Calculated properties

hexagonal GaN, substitutional Na impurity at the Ga site (Na_Ga), charge 0, spin 1, about Cs symmetry, nucleus: Ga with 4 N at 1.93 to 1.94 Å, 1.94 Å from the atom with the most spin, mean of 2 alike, the higher in isotropic coupling's size of 2 such; PBEsol on HSE06 geometries (remark: the isotropic part lacks core polarization); isotropic ⁶⁹Ga hyperfine coupling a -37.2 MHz; axial ⁶⁹Ga hyperfine coupling b (A∥ = a + 2b) 1.03 MHz